First-principles data

According to DFT (PBEsol), CuAgCl₂ (P4̄m2, No. 115) (under 1 GPa) has a theoretical band gap of 0.30 eV.
At the GW (G0W0@LDA) level, HfSnS₃Se (P3m1, No. 156) (+2.4% [11̄00] uniaxial strain) shows a theoretical smallest direct gap of 1.801 eV.
According to DFT (r2SCAN), TiNbAlC (P6₃mc, No. 186) has a density of states within about 0.2 eV of the Fermi level of 0.336 states/eV per atom.
According to DFT (PBEsol), GaCdInO₄ (R3m, No. 160) (in the unit cell of ScCdInO₄) has a theoretical band gap of 0.40 eV.
At the CHGNet 0.3.0 (machine-learned potential) level, a nanosheet of WSSe (isotropic in-plane strain of -1.6%) shows an energy relative to the unstrained cell of 6.463 meV/atom and a mean in-plane stress, positive in tension of -2.107 N/m.
At the DFT (PBE) level, copper indium oxide (CuInO₂) (R3m, No. 160) (+0.75% [112̄0] uniaxial strain) shows a mean transverse strain of -0.473 %.
According to DFT (PBE), ScTaInC (P3m1, No. 156) (P3m1 ordering, 17% unlike pairs) has a density of states within about 0.4 eV of the Fermi level of 0.370 states/eV per atom.
At the DFT (PBE) level, Ge3Si3N8 (Pm) (-1.5% uniaxial strain along [100]) shows a mean electron effective mass of 0.37 electron masses.